Calculated properties

With r2SCAN ΔSCF on r2SCAN+rVV10 geometries, we obtain for an S atom (in F4S, which has no bond to the surface; bonded to 4 F) of reacted SF6 (split into F4S (with no bond to the surface) and 2 × F (on Si)) on Si(100)-2×1 surface saturated with H–Si–Si–NH$_2$ dimers, all oriented the same way within a row (adsorption density 0.85 nm⁻²) (remark: not checked against measurements; other products may be lower; less sure, as electrons probably drifted into a level that the hole pulls down; a charge-transfer final state, so the main line may lie higher) a S 2p3/2 chemical shift referenced to the sulfur atom bonded to 6 F in the free SF$_6$ molecule of -5.77 eV and a S 2p3/2 final-state shift (screening part only) vs. S bonded to 6 F in SF$_6$(g) of -1.81 eV.